ordered Cd₀.₅Hg₀.₅S (space group R3m), (11-20) surface, film thickness 4.1 Å by DFT (PBEsol) -> electron affinity 4.11 eV
TiPtNiAl₃ (space group Amm2) by EAM (force field) (remark: doubtful: it relaxed to a cell whose proportions differ from the given one's by over 8%) -> lowest optical phonon at the zone centre (negative if imaginary) 100.7 cm⁻¹